Compound & Space group & Case & Functional & Result \\
\hline
sodium tantalum nitride (NaTaN$_2$) & #166 & - & HSE06 & calculated direct band gap 2.92 eV \\
scandium nickel phosphide (Sc$_2$Ni$_3$P$_4$) & #64 & - & r2SCAN & cell volume per atom 13.4 Å³ per atom \\
Ba$_2$InO$_3$F(100) & #129 & - & band alignment in G0W0 (on r2SCAN's bands) & G0W0 ionization potential 4.98 eV; electron affinity from one-shot GW 0.66 eV \\
mercury zinc tin antimonide (HgZnSn$_2$Sb$_4$) & #82 & - & r2SCAN+rVV10 & elongation of the Wulff shape 1.14; equilibrium morphology flatness 1; surface energy weighted by Wulff facet area fractions 0.57 J m⁻²; E$_f$ of a 5 nm nanoparticle 0.124 eV atom⁻¹; sphericity of the Wulff shape 0.97 \\
ruthenium oxide (Ru$_{36}$O) & #164 & non-spin-polarized & r2SCAN & calculated E$_g$ 0.00 eV \\
MnGa7Si8O28 & P1 & - & HSE06 & calculated E$_g$ 3.50 eV \\
NiAs-type NbS(10$\bar{1}$1) & - & - & r2SCAN & workfunction 3.58 eV \\
α-SrSiO$_3$(10$\bar{1}$) & - & - & band alignment in G0W0 (on r2SCAN's bands) & G₀W₀ ionization energy (IE) of the lowest-energy facet 9.19 eV; E$_{vac}$ − E$_{CBM}$ (G0W0, most stable face) 1.31 eV \\
Mn7ZnN2 & P4/mmm & - & r2SCAN+rVV10 & density 6.61 g/cm³; energy relative to the most stable decomposition products -37 meV atom⁻¹; E$_{coh}$ 3.94 eV atom⁻¹; density of states at the Fermi level 0.25 per eV per atom \\
Y3GaO6 & Cmc21 & (110) surface & r2SCAN & IP 5.60 eV \\
CdZnGe$_2$Sb$_4$ & #82 & - & r2SCAN & formation energy from the elements -0.03 eV atom⁻¹ \\
magnesium molybdenum oxide (Mg$_3$MoO$_6$) & #148 & - & HSE06 & calculated E$_g$ 3.77 eV \\